First-principles data

1. near-interface Si dangling bond (3 × N back bonds) with OH added, Si<sub>3</sub>N<sub>4</sub> on polar Al<sub>0.25</sub>Ga<sub>0.75</sub>N faces, interface 2 between Al<sub>0.25</sub>Ga<sub>0.75</sub>N (N face, (000-1)) and amorphous Si<sub>3</sub>N<sub>4</sub>, 1.0 Å into the Si<sub>3</sub>N<sub>4</sub>: HISS (remark: one site in one model; the site was built around H, so may be tight; a lower structure may be missing; not checked against measurements) binding energy with respect to a gas-phase OH radical, positive when bound, with charge q = 0 before and after 5.72 eV, binding energy relative to the gas-phase OH radical (positive when bound), Fermi energy at the VBM of Al<sub>0.25</sub>Ga<sub>0.75</sub>N 2.14 eV, energy released on binding a free OH radical, Fermi level at the middle of the Al<sub>0.25</sub>Ga<sub>0.75</sub>N band gap 4.44 eV, binding energy (positive if bound) relative to a free OH radical, Fermi level at the CBM of Al<sub>0.25</sub>Ga<sub>0.75</sub>N 5.14 eV
2. gaseous InH2(NHtBu), name: (tert-butylamido)dihydridoindium: binary-encounter-Bethe (BEB) theory on G0W0 levels//ωB97X-D3(BJ) (remark: not checked against measurements) electron-impact TICS at 10 eV 0.260 Å², electron-impact TICS at 12 eV 0.927 Å², electron-impact TICS at 15 eV 3.04 Å², electron-impact TICS at 20 eV 7.46 Å², electron-impact TICS at 30 eV 13.6 Å², electron-impact TICS at 50 eV 18.7 Å²
3. Ge(111):Cl with one Cl per top Ge, etch step (*Ge)GeCl3 + *Ge-Cl → *Ge-*Ge + GeCl4(g), where the two that stay were already bonded before the step (GeCl4 leaving, with a neighbour's Cl; once the site has reacted with 2 HCl), surface unit cell of 1.25 nm²: HSE06-D3(BJ)//r²SCAN+rVV10 (remark: r2SCAN+rVV10 missed its lab check on desorption; includes the strain of a crowded layer) E<sub>rxn</sub> to the isolated products 0.43 eV
4. β-Si<sub>3</sub>N<sub>4</sub>, B<sub>Si</sub>-Ti<sub>Si</sub> pair, 0 charge state, S = 1/2, symmetry close to Cs: HSE06 hybrid DFT summed spin population Σρ(B) -0.01 electrons, summed spin population Σρ(N) 1.02 electrons, summed spin population Σρ(Si) 0.01 electrons, summed spin population Σρ(Ti) -0.01 electrons
5. Ga-Zn-O in the amorphous phase (Ga:Zn at. ratio 1:1), O atom (neighbours Ga at 1.83 Å (which has 4 O), Ga at 1.84 Å (4 O), Zn at 1.97 Å (3 O); 3.55 Å from the defect) at an O vacancy with one H 2.8 Å away (charge -1; as H on metal; the missing O was bonded to 2 Ga and 1 Zn; the metals nearest to the vacant site are Ga at 1.5 Å, Zn at 1.9 Å, Ga at 2.1 Å, Zn at 3.3 Å and Ga at 3.4 Å): r2SCAN meta-GGA (remark: such values missed their lab check; a learned potential made the glass; metals trap two of the electrons) ¹⁷O quadrupole coupling constant (C_Q) 4.89 MHz, EFG tensor asymmetry 0.64
6. Ta(110) clean surface, reaction Ru(dmbd)(CO)3 → Ru(dmbd)(CO)2* + CO* (dissociative adsorption; dmbd = 2,3-dimethylbutadiene), surface cell area 1.23 nm²: r²SCAN+rVV10 (remark: not checked against measurements) E<sub>rxn</sub> at the most stable site found (product vs. separated reactants) -8.90 eV
7. clean Ru(0001) surface, band of the in-plane vibration of H bonded to three Ru (the lower in wavenumber of 2 such; one mode per cell) at the reacting site before the step SiH3* → SiH2* + H* (earlier: SiH4 dissociates at its bond to H), 1.0 nm² supercell: r²SCAN+rVV10 (remark: such values missed their lab check in r2SCAN+rVV10; other bonds also changed, which the equation doesn't show) harmonic frequency 689 1/cm, ν̃_harm with H replaced by ²H 488 1/cm
8. gas-phase conversion of MoO(NH<sub>2</sub>)<sub>2</sub>Cl<sub>2</sub> to MoO(NH<sub>2</sub>)<sub>3</sub>Cl via protonolysis by NH<sub>3</sub> with release of HCl: PBE0-D3(BJ)//ωB97X-D3(BJ) (remark: the same calculation in ωB97M-V missed its lab check on transition metals' reaction enthalpies) enthalpy change of the reaction at 298 K 39.1 kJ mol⁻¹